Calculated properties

Ti6CN [P-31c] by r2SCAN -> bulk modulus 159 GPa
AgIn3P2Te2 [P-4m2] by r2SCAN+rVV10 -> electron density of states mass 0.058 m_e, effective density of conduction states at 300 K 3.5e+17 per cm³, distance to the next conduction band 0.99 eV, hole mass 0.55 m_e, hole density of states mass 2.3 m_e, effective density of valence states at 300 K 8.8e+19 per cm³